[rev-vdW-DF2] HfZrSeS5 (space group Pm): mass per unit volume = 4.99 g/cm³, ΔE vs. competing phases = 6 meV atom⁻¹
[optB86b-vdW] Ta3Te2 (space group I4/mmm): mass per unit volume = 11.87 g/cm³, ΔE vs. competing phases = 4 meV atom⁻¹, density of states at the Fermi level = 0.50 per eV per atom
[r²SCAN+U+rVV10] V3Si2O8 (space group P2_1/c): mass per unit volume = 3.98 g/cm³, ΔE vs. competing phases = 43 meV atom⁻¹
[r2SCAN] Tl2S3 (space group Cc): mass per unit volume = 5.94 g/cm³, ΔE vs. competing phases = 123 meV atom⁻¹, cohesive energy per atom = 2.76 eV atom⁻¹
[r2SCAN] Fe3AlH (space group Pm-3m): mass per unit volume = 6.40 g/cm³, ΔE vs. competing phases = 30 meV atom⁻¹, cohesive energy per atom = 4.10 eV atom⁻¹, density of states at the Fermi level = 0.45 per eV per atom
[vdW-DF-cx] Sr2Bi2Se5 (space group P-3m1): mass per unit volume = 6.26 g/cm³, ΔE vs. competing phases = 31 meV atom⁻¹
[r²SCAN+U] Cu2Zn3Sb4O16 (space group P1): mass per unit volume = 5.65 g/cm³, ΔE vs. competing phases = 235 meV atom⁻¹
[r2SCAN] CdHfO3 (space group R-3): mass per unit volume = 8.57 g/cm³, ΔE vs. competing phases = 25 meV atom⁻¹, cohesive energy per atom = 5.95 eV atom⁻¹